According to r2SCAN+D3(BJ), HfPtSe3Te in C2/m has an atomic volume of 24.9 Å3/atom. At the r2SCAN+rVV10 level, the (110) surface of Cs2Ni3S4 in Fmmm (7.6 Å film) shows a largest atomic spin magnetic moment of 0.681 μB. According to HSE03, the (110) surface of Ti2WRh in P4/mmm (6.6 Å film) has a density of states within about 0.2 eV of the Fermi energy of 1.014 states/eV per atom. At the DFT (PBEsol) level, a slab model of the (110) surface of Nb8Pt (t ≈ 14 Å, outermost Nb atoms replaced with Ti) shows a calculated E_gap of 0.00 eV.